Calculated properties

According to r²SCAN, a (100)-oriented surface of PtCaSr (Pnma, #62) (Sr-terminated, with Ca beneath) has a surface energy per unit area of 0.66 J m-2.
According to r²SCAN, the (001) surface of ThCr2Si2-type PrNi2As2 (I4/mmm) (ending in half a plane of Pr over As) has a surface energy per unit area of 1.06 J m-2.
At the r²SCAN level, a (010)-oriented surface of Y₅Si₄ (P2₁/c, #14) (terminated by a half-occupied layer of Y, with 2 Si, Si, Si, Y, 3 Y, 3 Y, Y, Si, Si, 2 Si and 2 Y beneath) shows a surface energy per unit area of 1.40 J m-2.
According to r²SCAN+U, a (010)-oriented surface of WYO₄ (Cmmm, #65) (O-terminated, with YWO₂ beneath) has a surface energy per unit area of 0.92 J m-2.
At the r²SCAN+U level, a (101)-oriented surface of BaCoSe₂O₆ (Pnma, #62) (Ba-terminated, with 2 O beneath) shows a surface energy per unit area of 0.44 J m-2.
At the r²SCAN+rVV10 level, a (103)-oriented surface of GeSb₄S₇ (P2₁/m, #11) (S-terminated, with S, a half-occupied layer of Ge₂S₂, Sb, Sb, S, Sb and S beneath) shows a surface energy per unit area of 0.25 J m-2.
At the r²SCAN+rVV10 level, a (201̄)-oriented surface of PdBa₂As₂ (C2/m, #12) (As-terminated, with Ba beneath) shows a surface energy per unit area of 0.64 J m-2.
According to r²SCAN, a (011)-oriented surface of Co₆Ge₂B (Amm2, #38) (Co-terminated, with Ge beneath) has a surface energy per unit area of 1.51 J m-2.